Relaxed structures from a DFT study of Ta on Ga's site in InGaAs2 (P-4m2)

They can include metastable forms and reference structures, such as a clean host or a free molecule. Learned potentials proposed many of the starting structures, and made any amorphous part.

A periodic cell (As128Ga63In64Ta, charge +1, net moment 1 μB), relaxed in DD-r2SCAN (8% exact exchange):
256
Lattice="-16.578 0 11.8196 16.578 0 11.8196 0 16.578 -11.8196" pbc="T T T"
As -0.01 14.491 -10.227
As 2.072 16.524 -7.528
As -2.087 16.569 -7.502
In -0.006 12.422 -5.916
In -4.16 16.574 -5.899
In -0.03 16.576 -5.895
In 4.173 16.576 -5.895
As 0 6.214 -4.312
As -4.146 10.36 -4.316
As -0.001 10.358 -4.316
As 4.145 10.358 -4.316
As -8.292 14.506 -4.311
As -4.15 14.501 -4.314
As 0.001 14.496 -4.321
As 4.142 14.496 -4.321
As 8.293 14.501 -4.314
Ga -2.071 6.222 -2.952
Ga 2.072 6.223 -2.956
Ga -6.217 10.361 -2.955
Ga -2.075 10.365 -2.958
Ga 2.072 10.365 -2.959
Ga -10.364 14.501 -2.952
Ga -6.221 14.503 -2.951
Ga -2.078 14.508 -2.957
Ga 2.072 14.508 -2.957
Ga 6.221 14.508 -2.957
Ga 10.364 14.503 -2.951
As -2.078 8.294 -1.596
As 2.072 8.293 -1.595
As -6.217 12.432 -1.593
As -2.072 12.436 -1.598
As 2.072 12.437 -1.598
As 6.215 12.436 -1.598
In -4.156 4.15 0.007
In -0.002 4.174 -0.014
In 4.146 4.174 -0.014
In -4.148 8.294 0.001
In -0.004 8.304 -0.01
In 4.148 8.304 -0.01
In 8.291 8.294 0.001
In -8.287 12.428 0.001
In -4.144 12.436 -0.001
In -0.001 12.44 -0.004
In 4.144 12.44 -0.004
In 8.287 12.436 -0.001
In 12.43 12.428 0.001
In -12.432 16.549 -0.014
In -8.278 16.573 0.007
In 12.422 16.573 0.007
As -4.181 2.072 1.594
As -0.054 2.072 1.618
As 4.198 2.072 1.618
As -8.293 6.216 1.594
As -4.152 6.221 1.596
As -0.01 6.231 1.592
As 4.153 6.231 1.592
As 8.296 6.221 1.596
As -12.433 10.354 1.592
As -8.289 10.358 1.594
As -4.145 10.365 1.594
As -0.002 10.369 1.592
As 4.145 10.369 1.592
As 8.289 10.365 1.594
As 12.433 10.358 1.594
As -12.425 14.491 1.592
As -8.282 14.501 1.596
As -4.141 14.506 1.594
As 0 14.508 1.594
As 4.143 14.508 1.594
As 8.285 14.506 1.594
As 12.426 14.501 1.596
Ga 2.072 6.29 2.93
Ga 2.072 10.387 2.947
Ga -14.506 14.432 2.93
Ga -2.146 2.072 2.98
Ta 2.072 2.072 2.955
Ga -6.225 6.218 2.958
Ga -2.085 6.228 2.955
Ga 6.228 6.228 2.955
Ga 10.368 6.218 2.958
Ga -10.36 10.354 2.953
Ga -6.217 10.361 2.955
Ga -2.074 10.369 2.953
Ga 6.218 10.369 2.953
Ga 10.361 10.361 2.955
Ga -10.35 14.494 2.955
Ga -6.21 14.504 2.958
Ga -2.071 14.508 2.955
Ga 2.072 14.514 2.954
Ga 6.214 14.508 2.955
Ga 10.353 14.504 2.958
Ga 14.493 14.494 2.955
As -6.225 4.146 4.319
As -2.087 4.154 4.318
As 2.072 4.198 4.292
As 6.231 4.154 4.318
As -10.362 8.285 4.316
As -6.221 8.289 4.316
As -2.077 8.296 4.314
As 2.072 8.325 4.316
As 6.221 8.296 4.314
As 10.364 8.289 4.316
As -14.506 12.397 4.316
As -10.357 12.426 4.314
As -6.214 12.433 4.316
As -2.072 12.437 4.316
As 2.072 12.447 4.317
As 6.216 12.437 4.316
As 10.357 12.433 4.316
As 14.501 12.426 4.314
As -10.347 16.569 4.318
In -8.296 0 5.914
In -12.435 4.145 5.91
In -8.296 4.145 5.914
In -4.16 4.148 5.92
In -0.03 4.146 5.924
In 4.173 4.146 5.924
In 8.303 4.148 5.92
In 12.44 4.145 5.914
In -12.433 8.286 5.91
In -8.292 8.288 5.912
In -4.15 8.292 5.909
In -0.006 8.3 5.904
In 4.149 8.3 5.904
In 8.293 8.292 5.909
In 12.435 8.288 5.912
In 16.577 8.286 5.91
In -12.429 12.422 5.904
In -8.285 12.431 5.909
In -4.143 12.435 5.912
In -0.001 12.437 5.91
In 4.145 12.437 5.91
In 8.286 12.435 5.912
In 12.428 12.431 5.909
In -8.275 16.574 5.92
As -12.433 2.072 7.506
As -8.293 2.072 7.509
As -4.149 2.072 7.506
As 0.004 2.072 7.505
As 4.139 2.072 7.505
As 8.293 2.072 7.506
As 12.436 2.072 7.509
As -12.434 6.214 7.508
As -8.292 6.216 7.508
As -4.15 6.222 7.506
As 0.001 6.226 7.498
As 4.142 6.226 7.498
As 8.293 6.222 7.506
As 12.436 6.216 7.508
As -8.288 10.36 7.503
As -4.146 10.362 7.503
As -0.001 10.364 7.504
As 4.145 10.364 7.504
As 8.29 10.362 7.503
As -4.142 14.506 7.508
As 0 14.508 7.508
As 4.144 14.508 7.508
Ga -10.364 2.072 8.867
Ga -6.221 2.072 8.869
Ga -2.079 2.072 8.866
Ga 2.072 2.072 8.873
Ga 6.223 2.072 8.866
Ga 10.365 2.072 8.869
Ga 14.508 2.072 8.867
Ga -10.364 6.222 8.868
Ga -6.221 6.219 8.869
Ga -2.078 6.215 8.862
Ga 2.072 6.214 8.863
Ga 6.221 6.215 8.862
Ga 10.364 6.219 8.869
Ga -10.359 10.365 8.861
Ga -6.217 10.361 8.865
Ga -2.075 10.357 8.861
Ga 2.072 10.357 8.861
Ga 6.219 10.357 8.861
Ga -2.071 14.501 8.868
Ga 2.072 14.499 8.864
As -10.352 0.001 10.232
As -6.214 -0.001 10.226
As -2.07 0 10.222
As 2.072 -0.001 10.224
As 6.214 0 10.222
As 10.358 -0.001 10.226
As -14.506 4.14 10.225
As -10.352 4.143 10.232
As -6.214 4.145 10.226
As -2.07 4.144 10.222
As 2.072 4.145 10.224
As 6.214 4.144 10.222
As 10.358 4.145 10.226
As 14.495 4.143 10.232
As -10.357 8.294 10.224
As -6.217 8.29 10.226
As -2.072 8.286 10.222
As 2.072 8.285 10.221
As 6.215 8.286 10.222
As 10.36 8.29 10.227
As -6.218 12.432 10.227
As -2.078 12.428 10.224
As 2.072 12.429 10.224
As 6.221 12.428 10.224
In -4.142 -0.001 11.82
In -0.001 0.001 11.82
In 4.144 0.001 11.82
In 8.285 -0.001 11.82
In -8.278 4.15 11.826
In -4.142 4.145 11.82
In -0.001 4.144 11.82
In 4.144 4.144 11.82
In 8.285 4.145 11.82
In -4.144 8.287 11.818
In -0.001 8.282 11.815
In 4.144 8.282 11.816
In 8.287 8.287 11.818
In -0.004 12.418 11.81
In 4.148 12.418 11.81
In -0.002 16.549 11.806
As -8.253 2.072 13.414
As -4.132 2.072 13.412
As 0.003 2.072 13.413
As 4.141 2.072 13.413
As 8.275 2.072 13.412
As -4.141 6.216 13.413
As 0 6.214 13.414
As 4.143 6.214 13.413
As -0.002 10.354 13.411
Ga -10.288 2.072 14.8
Ga -6.191 2.072 14.783
Ga -2.065 2.072 14.776
Ga 2.072 2.072 14.775
Ga 6.208 2.072 14.776
Ga 10.335 2.072 14.783
Ga -2.071 6.215 14.775
Ga 2.072 6.209 14.773
Ga 6.214 6.214 14.775
Ga 2.072 10.335 14.767
Ga -2.074 10.354 14.772
As -6.21 -0.001 16.138
As -2.07 0.001 16.136
As 2.072 0.003 16.137
As 6.214 0.001 16.136
As 10.353 -0.001 16.138
As -6.21 4.146 16.138
As -2.07 4.144 16.136
As 2.072 4.141 16.137
As 6.214 4.144 16.136
As -2.072 8.285 16.136
As 2.072 8.276 16.137
In -4.138 0 17.734
In 0 0 17.73
In 4.143 0 17.73
In 0 4.145 17.73
As -0.001 2.072 19.325
Ga 2.072 2.072 20.676
As 2.072 0.005 22.044
As -2.083 0.001 22.051

A periodic cell (As128Ga63In64Ta, charge +2), relaxed in r2SCAN:
256
Lattice="-16.6121 0 11.8449 16.6121 0 11.8449 0 16.6121 -11.8449" pbc="T T T"
As -0.014 14.523 -10.246
As -2.089 16.598 -7.521
As 2.076 16.6 -7.541
In -0.01 12.449 -5.926
In -4.174 16.609 -5.908
In 8.326 16.609 -5.908
As -0.001 6.229 -4.327
As -4.154 10.381 -4.323
As -0.001 10.38 -4.324
As 4.153 10.38 -4.324
As -8.31 14.537 -4.32
As -4.158 14.53 -4.322
As 0.004 14.524 -4.325
As 4.148 14.524 -4.325
As 8.31 14.53 -4.322
Ga -2.072 6.238 -2.962
Ga 2.076 6.247 -2.976
Ga -6.23 10.382 -2.961
Ga -2.079 10.388 -2.965
Ga 2.076 10.391 -2.967
Ga 6.231 10.388 -2.965
Ga -6.236 14.534 -2.957
Ga -2.085 14.54 -2.96
Ga 2.076 14.541 -2.955
Ga 6.238 14.54 -2.96
Ga 10.388 14.534 -2.957
As -2.082 8.31 -1.6
As 2.076 8.312 -1.603
As -6.228 12.458 -1.599
As -2.075 12.463 -1.602
As 2.076 12.463 -1.601
As 6.228 12.463 -1.602
As 2.076 16.61 -1.591
In -4.163 4.163 0.005
In 0.003 4.203 -0.036
In 4.149 4.203 -0.036
In -4.158 8.314 -0.001
In -0.003 8.326 -0.013
In 4.155 8.326 -0.013
In 8.31 8.314 -0.001
In -8.302 12.451 -0.001
In -4.153 12.462 -0.002
In -0.001 12.466 -0.003
In 4.153 12.466 -0.003
In 8.305 12.462 -0.002
In -12.463 16.562 -0.036
In -8.297 16.602 0.004
In -4.155 16.61 0.004
In 8.307 16.61 0.004
In 12.449 16.602 0.005
As -4.176 2.076 1.592
As -0.013 2.076 1.618
As 4.165 2.076 1.619
As -8.309 6.23 1.599
As -4.162 6.236 1.599
As -0.014 6.242 1.599
As 4.166 6.242 1.599
As 8.314 6.236 1.599
As -12.457 10.377 1.597
As -8.305 10.379 1.597
As -4.155 10.386 1.597
As -0.003 10.388 1.597
As 4.155 10.388 1.597
As 8.307 10.386 1.597
As 12.457 10.379 1.597
As -12.446 14.523 1.599
As -8.298 14.529 1.599
As -4.151 14.535 1.599
As -0.001 14.535 1.601
As 4.153 14.535 1.601
As 8.304 14.534 1.599
As 12.45 14.529 1.599
Ga 2.076 6.314 2.914
Ga 2.076 10.401 2.949
Ga -14.536 14.451 2.914
Ga -6.248 2.076 2.974
Ga -2.161 2.076 3.009
Ta 2.076 2.077 2.961
Ga -10.383 6.229 2.961
Ga -6.238 6.234 2.965
Ga -2.097 6.249 2.961
Ga 6.249 6.249 2.961
Ga 10.39 6.234 2.965
Ga -10.379 10.375 2.958
Ga -6.23 10.383 2.961
Ga -2.081 10.39 2.958
Ga 6.233 10.39 2.958
Ga 10.382 10.382 2.961
Ga -10.363 14.516 2.961
Ga -6.222 14.531 2.965
Ga -2.077 14.536 2.961
Ga 2.076 14.538 2.959
Ga 6.229 14.536 2.962
Ga 10.374 14.531 2.965
Ga 14.515 14.516 2.961
As -6.235 4.155 4.326
As -2.089 4.166 4.324
As 2.076 4.165 4.304
As 6.241 4.166 4.324
As -10.382 8.304 4.324
As -6.234 8.307 4.326
As -2.084 8.314 4.324
As 2.076 8.328 4.331
As 6.236 8.314 4.324
As 10.386 8.307 4.326
As -14.536 12.437 4.331
As -10.376 12.451 4.324
As -6.226 12.458 4.326
As -2.078 12.461 4.324
As 2.076 12.464 4.325
As 6.23 12.461 4.324
As 10.378 12.458 4.326
As 14.528 12.451 4.324
As -10.371 16.598 4.324
As -6.224 16.61 4.326
As 10.377 16.61 4.326
In -8.313 -0.001 5.926
In -8.313 4.154 5.926
In -4.174 4.155 5.936
In 8.326 4.155 5.936
In 12.466 4.154 5.926
In -12.458 8.307 5.919
In -8.31 8.305 5.925
In -4.161 8.31 5.924
In -0.01 8.316 5.918
In 4.163 8.316 5.918
In 8.313 8.31 5.924
In 12.462 8.305 5.925
In 16.61 8.307 5.919
In -12.45 12.449 5.918
In -8.299 12.455 5.924
In -4.15 12.46 5.925
In -0.002 12.458 5.919
In 4.154 12.458 5.919
In 8.303 12.46 5.925
In 12.451 12.455 5.924
In 0 16.61 5.916
In 4.152 16.61 5.916
In -0.051 0.004 5.959
In 4.203 0.004 5.959
In -0.051 4.149 5.959
In 4.203 4.149 5.959
As -12.458 2.076 7.514
As -8.31 2.076 7.524
As -4.16 2.076 7.526
As 0.002 2.076 7.541
As 4.151 2.076 7.541
As 8.312 2.076 7.526
As 12.462 2.076 7.524
As -12.459 6.229 7.518
As -8.31 6.228 7.525
As -4.158 6.235 7.523
As 0.004 6.241 7.52
As 4.148 6.241 7.52
As 8.31 6.235 7.523
As 12.463 6.228 7.525
As -8.305 10.381 7.522
As -4.154 10.384 7.522
As -0.001 10.385 7.521
As 4.153 10.385 7.521
As 8.307 10.384 7.522
As -4.149 14.537 7.525
As -0.001 14.535 7.518
As 4.153 14.535 7.518
Ga -10.388 2.076 8.878
Ga -6.238 2.076 8.89
Ga -2.094 2.076 8.899
Ga 2.076 2.076 8.91
Ga 6.246 2.076 8.899
Ga 10.391 2.076 8.89
Ga -10.388 6.238 8.883
Ga -6.236 6.231 8.888
Ga -2.085 6.225 8.885
Ga 2.076 6.224 8.89
Ga 6.238 6.225 8.885
Ga 10.388 6.231 8.888
Ga -6.23 10.382 8.884
Ga -2.079 10.377 8.88
Ga 2.076 10.374 8.878
Ga 6.231 10.377 8.88
Ga -2.072 14.527 8.883
Ga 2.076 14.518 8.869
Ga 6.224 14.527 8.883
As -10.371 0.004 10.248
As -6.228 -0.001 10.247
As -2.077 -0.001 10.25
As 6.229 -0.001 10.25
As 10.38 -0.001 10.247
As -10.371 4.149 10.248
As 14.524 4.149 10.248
As -14.536 4.151 10.226
As -6.228 4.153 10.247
As -2.077 4.154 10.25
As 6.229 4.154 10.25
As 10.38 4.153 10.247
As -10.378 8.31 10.245
As -6.228 8.307 10.246
As -2.075 8.302 10.243
As 2.076 8.302 10.244
As 6.228 8.302 10.243
As 10.381 8.307 10.246
As -6.232 12.458 10.246
As -2.082 12.455 10.245
As 2.076 12.453 10.242
As 6.234 12.455 10.245
As 2.076 4.155 10.254
In -8.296 4.163 11.849
In -4.155 4.155 11.849
In 8.307 4.155 11.849
In -4.153 8.303 11.843
In -0.001 8.299 11.842
In 4.153 8.299 11.842
In 8.305 8.303 11.843
In -0.003 12.439 11.831
In 4.155 12.439 11.831
In -4.158 12.451 11.844
In 0.003 16.562 11.809
In -0.003 0 11.852
In 4.155 0 11.852
In -0.003 4.153 11.851
In 4.155 4.153 11.852
As -8.284 2.076 13.437
As -4.149 2.076 13.443
As 0 2.076 13.446
As 4.152 2.076 13.446
As 8.301 2.076 13.443
As -4.151 6.23 13.444
As -0.001 6.23 13.445
As 4.153 6.23 13.445
As -0.003 10.377 13.442
Ga -6.211 2.076 14.819
Ga -2.074 2.076 14.809
Ga 2.076 2.076 14.806
Ga 6.227 2.076 14.809
Ga -2.076 6.229 14.806
Ga 2.076 6.227 14.804
Ga -2.081 10.374 14.802
Ga 2.076 10.364 14.794
Ga -10.298 2.076 14.854
As -2.077 0 16.167
As 2.076 0 16.167
As 6.229 0 16.167
As -6.224 4.155 16.171
As -2.077 4.153 16.167
As 2.076 4.153 16.167
As 6.229 4.153 16.167
As -2.078 8.304 16.169
As 2.076 8.301 16.169
In -4.146 -0.001 17.771
In 0 4.155 17.761
In 4.152 4.155 17.761
As -0.002 2.076 19.359
Ga -2.072 2.076 20.723
Ga 2.076 2.076 20.703
As -2.088 0.004 22.093
As 2.076 0.002 22.071

A periodic cell (As128Ga63In64Ta, charge +1, net moment 1 μB), relaxed in r2SCAN:
256
Lattice="-16.6121 0 11.8449 16.6121 0 11.8449 0 16.6121 -11.8449" pbc="T T T"
As -0.01 14.521 -10.248
As -2.091 16.603 -7.519
As 2.076 16.563 -7.546
In -0.006 12.448 -5.929
In -4.168 16.608 -5.912
In -0.029 16.61 -5.908
In 4.181 16.61 -5.908
In 8.32 16.608 -5.912
As 0 6.227 -4.321
As -4.155 10.382 -4.325
As -0.001 10.379 -4.324
As 4.153 10.379 -4.324
As -8.31 14.536 -4.32
As -4.158 14.531 -4.322
As 0.001 14.526 -4.329
As 4.151 14.526 -4.329
As 8.311 14.531 -4.322
Ga -2.075 6.235 -2.958
Ga 2.076 6.236 -2.962
Ga -6.23 10.383 -2.961
Ga -2.08 10.386 -2.965
Ga 2.076 10.386 -2.965
Ga -6.234 14.533 -2.957
Ga -2.082 14.538 -2.964
Ga 2.076 14.538 -2.963
Ga 6.234 14.538 -2.964
Ga 10.386 14.533 -2.957
As -2.082 8.311 -1.6
As 2.076 8.31 -1.6
As -6.229 12.457 -1.597
As -2.076 12.462 -1.602
As 2.076 12.462 -1.603
As 6.228 12.462 -1.602
In -4.164 4.158 0.007
In -0.002 4.181 -0.014
In 4.154 4.181 -0.014
In -4.156 8.311 0.001
In -0.004 8.32 -0.01
In 4.156 8.32 -0.01
In 8.308 8.311 0.001
In -8.304 12.454 0.001
In -4.152 12.461 -0.001
In -0.001 12.465 -0.004
In 4.153 12.465 -0.004
In 8.304 12.461 -0.001
In 12.456 12.454 0.001
In -12.458 16.584 -0.014
In -8.296 16.607 0.007
In 12.448 16.607 0.007
As -4.189 2.076 1.598
As -0.05 2.076 1.624
As 4.202 2.076 1.624
As -8.31 6.229 1.598
As -4.16 6.234 1.6
As -0.01 6.244 1.597
As 4.162 6.244 1.597
As 8.312 6.234 1.601
As -12.458 10.376 1.596
As -8.306 10.379 1.598
As -4.154 10.386 1.598
As -0.002 10.389 1.596
As 4.154 10.389 1.596
As 8.306 10.386 1.598
As 12.458 10.379 1.598
As -12.45 14.521 1.597
As -8.3 14.531 1.601
As -4.15 14.536 1.598
As 0 14.537 1.598
As 4.152 14.538 1.598
As 8.302 14.536 1.598
As 12.452 14.531 1.6
Ga 2.076 6.301 2.938
Ga -14.536 14.464 2.938
Ga -2.149 2.076 2.985
Ta 2.076 2.076 2.962
Ga -6.237 6.231 2.964
Ga -2.089 6.241 2.961
Ga 6.241 6.241 2.962
Ga 10.389 6.231 2.964
Ga -10.382 10.375 2.959
Ga -6.23 10.382 2.961
Ga -2.078 10.39 2.959
Ga 2.076 10.408 2.953
Ga 6.23 10.39 2.959
Ga 10.382 10.383 2.961
Ga -10.371 14.524 2.962
Ga -6.223 14.534 2.964
Ga -2.075 14.537 2.961
Ga 2.076 14.543 2.96
Ga 6.227 14.538 2.961
Ga 10.375 14.534 2.964
Ga 14.524 14.524 2.961
As -6.237 4.154 4.327
As -2.091 4.162 4.326
As 2.076 4.202 4.299
As 6.243 4.162 4.326
As -10.384 8.302 4.325
As -6.233 8.306 4.325
As -2.082 8.313 4.323
As 2.076 8.342 4.325
As 6.234 8.313 4.322
As 10.385 8.306 4.325
As -14.536 12.423 4.325
As -10.378 12.452 4.323
As -6.227 12.459 4.325
As -2.076 12.462 4.325
As 2.076 12.472 4.326
As 6.229 12.463 4.325
As 10.379 12.459 4.324
As 14.531 12.452 4.322
As -10.369 16.603 4.326
In -8.313 0 5.927
In -12.46 4.153 5.922
In -8.313 4.153 5.927
In -4.168 4.157 5.933
In -0.029 4.155 5.937
In 4.181 4.155 5.937
In 8.32 4.157 5.933
In 12.465 4.153 5.927
In -12.459 8.303 5.923
In -8.309 8.305 5.924
In -4.158 8.308 5.922
In -0.006 8.317 5.916
In 4.158 8.317 5.916
In 8.31 8.309 5.922
In 12.461 8.305 5.924
In 16.611 8.303 5.923
In -12.454 12.448 5.916
In -8.302 12.456 5.922
In -4.151 12.46 5.924
In -0.001 12.462 5.923
In 4.153 12.462 5.923
In 8.303 12.46 5.924
In 12.454 12.457 5.922
As -12.459 2.076 7.522
As -8.31 2.076 7.526
As -4.158 2.076 7.523
As 0.004 2.076 7.523
As 4.148 2.076 7.523
As 8.31 2.076 7.523
As 12.462 2.076 7.525
As -12.46 6.227 7.524
As -8.31 6.229 7.525
As -4.158 6.234 7.523
As 0.001 6.239 7.516
As 4.151 6.239 7.516
As 8.311 6.234 7.523
As 12.462 6.229 7.525
As -8.305 10.382 7.52
As -4.155 10.383 7.52
As -0.001 10.386 7.521
As 4.153 10.386 7.521
As 8.307 10.383 7.52
As -4.15 14.536 7.525
As 0 14.538 7.524
As 4.152 14.538 7.524
Ga -10.386 2.076 8.886
Ga -6.234 2.076 8.888
Ga -2.083 2.076 8.886
Ga 2.076 2.076 8.893
Ga 6.235 2.076 8.885
Ga 10.386 2.076 8.888
Ga 14.538 2.076 8.886
Ga -10.385 6.235 8.887
Ga -6.234 6.232 8.888
Ga -2.082 6.227 8.881
Ga 2.076 6.227 8.882
Ga 6.234 6.227 8.881
Ga 10.386 6.232 8.888
Ga -10.38 10.386 8.88
Ga -6.23 10.382 8.884
Ga -2.08 10.379 8.88
Ga 2.076 10.379 8.88
Ga 6.232 10.379 8.88
Ga -2.075 14.53 8.887
Ga 2.076 14.529 8.882
Ga 6.227 14.53 8.887
As -6.227 -0.001 10.247
As -2.075 0 10.244
As 2.076 -0.001 10.246
As 6.227 0 10.243
As 10.379 -0.001 10.247
As -14.536 4.148 10.245
As -6.227 4.154 10.247
As -2.075 4.153 10.244
As 2.076 4.154 10.246
As 6.227 4.153 10.243
As 10.379 4.154 10.247
As -10.378 8.311 10.245
As -6.229 8.308 10.248
As -2.076 8.303 10.243
As 2.076 8.303 10.242
As 6.228 8.303 10.242
As 10.382 8.308 10.247
As -6.231 12.457 10.247
As -2.082 12.454 10.245
As 2.076 12.455 10.245
As 6.234 12.454 10.245
As -10.373 0.002 10.252
As -10.373 4.151 10.252
As 14.525 4.151 10.252
In -4.151 -0.001 11.845
In -0.001 0 11.845
In 4.153 0 11.845
In 8.303 -0.001 11.845
In -4.151 4.154 11.845
In -0.001 4.152 11.845
In 4.153 4.152 11.845
In 8.303 4.154 11.845
In -4.152 8.304 11.844
In -0.001 8.3 11.841
In 4.153 8.3 11.841
In 8.305 8.304 11.843
In -0.004 12.445 11.835
In 4.156 12.445 11.835
In -0.002 16.584 11.831
In -8.296 4.158 11.852
As -8.271 2.076 13.443
As -4.141 2.076 13.442
As 0.003 2.076 13.443
As 4.149 2.076 13.442
As 8.293 2.076 13.442
As -4.15 6.229 13.443
As 0 6.227 13.443
As 4.152 6.227 13.443
As -0.002 10.376 13.441
Ga -10.311 2.076 14.83
Ga -6.205 2.076 14.815
Ga -2.069 2.076 14.808
Ga 2.076 2.076 14.806
Ga 6.222 2.076 14.808
Ga 10.357 2.076 14.815
Ga -2.075 6.228 14.806
Ga 2.076 6.222 14.805
Ga 6.227 6.227 14.806
Ga -2.078 10.375 14.804
Ga 2.076 10.357 14.798
As -6.223 -0.001 16.172
As -2.075 0.001 16.169
As 2.076 0.003 16.17
As 6.227 0.001 16.169
As 10.375 -0.001 16.172
As 2.076 4.15 16.17
As -6.223 4.154 16.172
As -2.075 4.152 16.169
As 6.227 4.152 16.169
As -2.076 8.303 16.169
As 2.076 8.293 16.17
In -4.147 0 17.772
In 0 -0.001 17.767
In 4.152 0 17.767
In 0 4.153 17.767
As -0.001 2.076 19.367
Ga 2.076 2.076 20.72
As -2.087 0.002 22.097
As 2.076 0.005 22.09
